First-principles data

Task: estimate the r²SCAN+rVV10 result for polar Pca2₁ Hf0.5Zr0.5O2 containing Gd on 6.25% of cation sites together with compensating O-site vacancies on 1.56% of O sites (film orientation (111), biaxial strain -2%, alloy model: one Hf15Zr15Gd2O63 SQS, domain state: single, tensor axes: 1 = long axis, 3 = P direction from the fluorite reference) (remark: not checked against measurements).
Answer: stress-form piezoelectric constant (e33) -1.92 C/m², stress-form piezoelectric constant (e31) -0.94 C/m², stress-form piezoelectric constant (e32) -1.73 C/m², stress-form piezoelectric constant (e15) -0.11 C/m² and stress-form piezoelectric constant (e24) 0.73 C/m²

Task: estimate the PBEsol result for cation-codoped polar orthorhombic ZrO2 containing Y (3.12% of cation sites) and Nb (3.12% of cation sites) (fully relaxed (zero stress), one Zr30YNbO64 SQS realization, single ferroelectric domain, Voigt axes 1 ∥ long lattice vector and 3 ∥ P counted from fluorite) (remark: not checked against measurements).
Answer: stress-form piezoelectric constant (e33) -1.59 C/m², stress-form piezoelectric constant (e31) -1.70 C/m², stress-form piezoelectric constant (e32) -1.82 C/m², stress-form piezoelectric constant (e15) -0.27 C/m² and stress-form piezoelectric constant (e24) 0.80 C/m²

Task: estimate the LDA result for Pca2_1 HfO2 with 12.5 cat.% La clustered on adjacent cation sites and compensating V_O on 3.12% of O sites (σ = 0, Hf28La4O62 simulation cell, monodomain, direction 1 = longest axis, direction 3 = +P defined from the fluorite structure) (remark: not checked against measurements; the polar phase is strongly distorted; functionals disagree widely).
Answer: stress-form piezoelectric constant (e33) -0.82 C/m²

Q: What does PBEsol give for Ga-substituted wurtzite Al0.75Sc0.25N (16.7% cation-site substitution) ((0001) layer biaxially strained by -2%, one quasi-random Al28Sc12Ga8N48 structure, one polar domain) (remark: not checked against measurements)?
A: The stress-form piezoelectric constant (e33) is 1.49 C/m², the stress-form piezoelectric constant (e31) is -0.75 C/m², the stress-form piezoelectric constant (e15) is -0.43 C/m² and the piezoelectric stress constant e31,f of a clamped thin film is -1.41 C/m².

Q: What does r²SCAN+rVV10 give for wurtzite Al0.67Sc0.33N with Be on 8.33% of the cation sites and O on 8.33% of the anion sites (stress-free, one quasi-random Al28Sc16Be4N44O4 cell, single domain) (remark: not checked against measurements; functionals disagree widely)?
A: The stress-form piezoelectric constant (e33) is 2.55 C/m².

Task: estimate the LDA result for polar Pca2₁ Hf0.5Zr0.5O2 containing Yb on 18.8% of cation sites together with compensating O-site vacancies on 4.69% of O sites (fully relaxed (zero stress), one Hf13Zr13Yb6O61 SQS realization, single ferroelectric domain, Voigt axes 1 ∥ long lattice vector and 3 ∥ P counted from fluorite) (remark: not checked against measurements; the polar phase is strongly distorted).
Answer: stress-form piezoelectric constant (e33) -0.44 C/m², stress-form piezoelectric constant (e31) 1.44 C/m², stress-form piezoelectric constant (e32) -0.56 C/m², stress-form piezoelectric constant (e15) 0.33 C/m² and stress-form piezoelectric constant (e24) 0.97 C/m²

Task: estimate the r²SCAN+rVV10 result for Cd-substituted wurtzite ZnO (33.3% cation-site substitution) (zero stress, single Zn32Cd16O48 SQS, monodomain state) (remark: not checked against measurements).
Answer: stress-form piezoelectric constant (e33) 1.48 C/m², stress-form piezoelectric constant (e31) -0.68 C/m², stress-form piezoelectric constant (e15) -0.55 C/m² and piezoelectric stress constant e31,f of a clamped thin film -1.62 C/m²

Task: estimate the HSE06 result for Gd,Si-codoped polar orthorhombic (Pca2_1) ZrO2 with Gd on 12.5% and Si on 6.25% of the cation sites and compensating vacancies on 3.12% of the O sites (fully relaxed (zero stress), one Zr26Gd4Si2O62 SQS realization, single ferroelectric domain, Voigt axes 1 ∥ long lattice vector and 3 ∥ P counted from fluorite) (remark: not checked against measurements; the polar phase is strongly distorted; functionals disagree widely).
Answer: stress-form piezoelectric constant (e33) -1.20 C/m²

Task: estimate the r²SCAN+rVV10 result for Zn-Hf co-doped wurtzite AlN with 8.33% Zn and 8.33% Hf on the cation sites (zero stress, single Al40Zn4Hf4N48 SQS, monodomain state) (remark: not checked against measurements).
Answer: stress-form piezoelectric constant (e33) 1.76 C/m², stress-form piezoelectric constant (e31) -0.66 C/m², stress-form piezoelectric constant (e15) -0.31 C/m² and piezoelectric stress constant e31,f of a clamped thin film -1.30 C/m²

Q: What does r2SCAN give for Gd,Ti-codoped polar orthorhombic (Pca2_1) ZrO2 with Gd on 6.25% and Ti on 3.12% of the cation sites and compensating vacancies on 1.56% of the O sites (fully relaxed (zero stress), one Zr29Gd2TiO63 SQS realization, single ferroelectric domain, Voigt axes 1 ∥ long lattice vector and 3 ∥ P counted from fluorite) (remark: not checked against measurements)?
A: The stress-form piezoelectric constant (e33) is -1.83 C/m², the stress-form piezoelectric constant (e31) is -2.89 C/m², the stress-form piezoelectric constant (e32) is -2.35 C/m², the stress-form piezoelectric constant (e15) is -0.35 C/m² and the stress-form piezoelectric constant (e24) is 0.72 C/m².

Task: estimate the PBEsol result for Lu-substituted wurtzite AlN (16.7% cation-site substitution) ((0001) layer biaxially strained by -1%, one quasi-random Al40Lu8N48 structure, one polar domain) (remark: not checked against measurements).
Answer: stress-form piezoelectric constant (e33) 1.66 C/m², stress-form piezoelectric constant (e31) -0.74 C/m², stress-form piezoelectric constant (e15) -0.41 C/m² and piezoelectric stress constant e31,f of a clamped thin film -1.45 C/m²

Task: estimate the r²SCAN+rVV10 result for Be-Sn co-doped wurtzite AlN with 4.17% Be and 4.17% Sn on the cation sites (zero stress, single Al44Be2Sn2N48 SQS, monodomain state) (remark: not checked against measurements).
Answer: stress-form piezoelectric constant (e33) 1.50 C/m², stress-form piezoelectric constant (e31) -0.59 C/m², stress-form piezoelectric constant (e15) -0.31 C/m² and piezoelectric stress constant e31,f of a clamped thin film -1.01 C/m²

Task: estimate the HSE06 result for Li-Ti co-doped wurtzite AlN with 4.17% Li and 8.33% Ti on the cation sites (zero stress, single Al42Ti4Li2N48 SQS, monodomain state) (remark: not checked against measurements).
Answer: stress-form piezoelectric constant (e33) 1.65 C/m², stress-form piezoelectric constant (e31) -0.56 C/m², stress-form piezoelectric constant (e15) -0.26 C/m² and piezoelectric stress constant e31,f of a clamped thin film -1.15 C/m²

Q: What does HSE06 give for wurtzite Al0.75Sc0.25N with Zn on 2.08% of the cation sites and Si on 2.08% of the cation sites (stress-free, one quasi-random Al34Sc12SiZnN48 cell, single domain) (remark: not checked against measurements)?
A: The stress-form piezoelectric constant (e33) is 2.16 C/m², the stress-form piezoelectric constant (e31) is -0.69 C/m², the stress-form piezoelectric constant (e15) is -0.28 C/m² and the piezoelectric stress constant e31,f of a clamped thin film is -1.78 C/m².

Q: What does HSE06 give for polar orthorhombic (Pca21) ZrO2 with Sm on 6.25% of the cation sites and compensating vacancies on 1.56% of the O sites (stress-free, one quasi-random Zr30Sm2O63 cell, single domain, axis 1 the long one and 3 along the polarization as counted from fluorite) (remark: not checked against measurements)?
A: The stress-form piezoelectric constant (e33) is -1.36 C/m², the stress-form piezoelectric constant (e31) is -1.76 C/m², the stress-form piezoelectric constant (e32) is -1.74 C/m², the stress-form piezoelectric constant (e15) is -0.30 C/m² and the stress-form piezoelectric constant (e24) is 0.61 C/m².

Q: What does r²SCAN+rVV10 give for cation-codoped polar orthorhombic ZrO2 containing La (6.25% of cation sites) and Nb (6.25% of cation sites) (fully relaxed (zero stress), one Zr28La2Nb2O64 SQS realization, single ferroelectric domain, Voigt axes 1 ∥ long lattice vector and 3 ∥ P counted from fluorite) (remark: not checked against measurements)?
A: The stress-form piezoelectric constant (e33) is -2.01 C/m², the stress-form piezoelectric constant (e31) is -2.14 C/m², the stress-form piezoelectric constant (e32) is -2.00 C/m², the stress-form piezoelectric constant (e15) is -0.30 C/m² and the stress-form piezoelectric constant (e24) is 0.80 C/m².